{"compound": "langasite Ba3Fe3NbSi2O14", "method": "r²SCAN+U", "5p-projected electron count per Ba site in the occupied bands": 5.9, "barium 5p band centre (filled states only, valence band top at zero) [eV]": -10.23, "3d-projected electron count per Fe site in the occupied bands": 5.7, "iron 3d band centre (filled states only, valence band top at zero) [eV]": -5.16, "4d-projected electron count per Nb site in the occupied bands": 2.5, "niobium 4d band centre (filled states only, valence band top at zero) [eV]": -3.45}
{"compound": "La2IrAg", "space_group": "Pnma", "method": "r2SCAN meta-GGA", "5d-projected electron count per La site in the occupied bands": 2.2, "DOS-weighted average of E − EF over occupied La 5d states [eV]": -2.19, "4f-projected electron count per La site in the occupied bands": 0.2, "DOS-weighted average of E − EF over occupied La 4f states [eV]": -2.11, "5d-projected electron count per Ir site in the occupied bands": 8.0, "DOS-weighted average of E − EF over occupied Ir 5d states [eV]": -2.56}